Simulation summary

Task: estimate the HSE06+D3 result for an isolated sheet of PH<sub>4</sub>I (P4/nmm, tetragonal) (1L nanosheet) (remark: doubtful: two programs disagree under rVV10).
Answer: thickness excluding van der Waals radii 3.174 angstrom

Q: What does r2SCAN+D3(BJ) give for an isolated sheet of LuHCl (R-3m, rhombohedral) (2 ML)?
A: The thickness excluding van der Waals radii is 14.90 angstrom and the average spacing between neighboring layers is 8.949 angstrom.

Task: estimate the r²SCAN result for a neutral missing Li atom (v<sub>Li</sub>) in a sheet of LiH<sub>2</sub>N (supercell size: 48 atoms).
Answer: thickness excluding van der Waals radii 3.907 angstrom and largest host-atom relaxation distance 0.774 angstrom

Task: estimate the HSE result for Ga on the In site (Ga<sub>In</sub>) (site 1 of 4) in a sheet of ordered InSe<sub>0.75</sub>S<sub>0.25</sub> (dopant: Ga, 12.5%).
Answer: thickness excluding van der Waals radii 5.319 angstrom, ⟨d⟩ from the doped site to its 4 NNs 2.502 angstrom and areal strain based on area per atom -1.683 %

Q: What does r²SCAN give for neutral Te on the S site (Te<sub>S</sub>) (site 4 of 4) in a sheet of W<sub>2</sub>MoS<sub>4</sub>Te<sub>2</sub> (supercell size: 27 atoms)?
A: The thickness excluding van der Waals radii is 3.863 angstrom, the average outward relaxation of the first-neighbor shell around the defect is 0.027 angstrom and the largest host-atom relaxation distance is 0.109 angstrom.

Q: What does HSE06+D3 give for an isolated sheet of H<sub>3</sub>OBr (R3m, rhombohedral) (1L nanosheet)?
A: The thickness excluding van der Waals radii is 1.105 angstrom and the lattice constant a is 4.953 angstrom.

Q: What does r²SCAN give for a neutral Cl-on-Os antisite in a sheet of OsO2Cl2 (20-atom cell)?
A: The thickness excluding van der Waals radii is 4.649 angstrom, the average outward relaxation of the first-neighbor shell around the defect is 0.068 angstrom and the largest host-atom relaxation distance is 0.086 angstrom.

Q: What does r²SCAN give for N on the Se site (N<sub>Se</sub>) (site 4 of 5) in a sheet of ordered PtS<sub>0.75</sub>Se<sub>1.25</sub> (dopant: N, 10%)?
A: The thickness excluding van der Waals radii is 2.840 angstrom, the ⟨d⟩ from the doped site to its 3 NNs is 2.095 angstrom and the areal strain based on area per atom is -2.032 %.

Task: estimate the HSE06+D3 result for an isolated sheet of LiCN<sub>4</sub>H<sub>2</sub>O (P-1, triclinic) (2 ML).
Answer: thickness excluding van der Waals radii 14.33 angstrom and average spacing between neighboring layers 7.393 angstrom

Q: What does GGA-PBEsol give for a (100) film of Rb2MgHF3 (about 10 Å thick ({100} on the underlying tetragonal axes), with K for the outermost Rb)?
A: The thickness excluding van der Waals radii is 8.192 angstrom and the first-neighbor distance from a substitutional site to the film's host atoms is 2.693 angstrom.

Q: What does r2SCAN+D3(BJ) give for an isolated sheet of ScHCl (R-3m, rhombohedral) (3 ML)?
A: The thickness excluding van der Waals radii is 23.29 angstrom and the average spacing between neighboring layers is 8.779 angstrom.

Q: What does r²SCAN give for neutral Se on the Sn site (Se<sub>Sn</sub>) (next to 5 S and 1 Se) in a sheet of Sn<sub>3</sub>S<sub>4</sub>Se<sub>2</sub> (supercell size: 27 atoms)?
A: The thickness excluding van der Waals radii is 3.245 angstrom, the average outward relaxation of the first-neighbor shell around the defect is -0.025 angstrom and the largest host-atom relaxation distance is 0.031 angstrom.

Q: What does r²SCAN give for Cl on the Te site (Cl<sub>Te</sub>) in a sheet of Sc<sub>2</sub>PTe<sub>2</sub> (dopant: Cl, 7.14%)?
A: The thickness excluding van der Waals radii is 6.853 angstrom, the ⟨d⟩ from the doped site to its 3 NNs is 2.592 angstrom and the areal strain based on area per atom is 0.152 %.

Q: What does GGA-PBEsol give for a (100) slab of Ca<sub>3</sub>Mg<sub>2</sub>Al<sub>7</sub> (thickness t ≈ 14 Å (ordered-cell indices), Sn substitution at the outermost Al sites) (remark: doubtful: a label or description may not fit the structure that was computed)?
A: The thickness excluding van der Waals radii is 12.70 angstrom and the first-neighbor distance from a substitutional site to the film's host atoms is 2.892 angstrom.

Q: What does HSE give for a neutral missing S atom (v<sub>S</sub>) in a sheet of Hf<sub>2</sub>SnS<sub>6</sub> (supercell size: 36 atoms)?
A: The thickness excluding van der Waals radii is 3.227 angstrom, the average outward relaxation of the first-neighbor shell around the defect is 0.208 angstrom and the largest host-atom relaxation distance is 0.529 angstrom.

Q: What does GGA-PBEsol give for a neutral missing Zr atom (v<sub>Zr</sub>) in a sheet of ZrF<sub>4</sub> (supercell size: 40 atoms)?
A: The thickness excluding van der Waals radii is 2.787 angstrom, the average outward relaxation of the first-neighbor shell around the defect is 0.042 angstrom and the largest host-atom relaxation distance is 0.601 angstrom.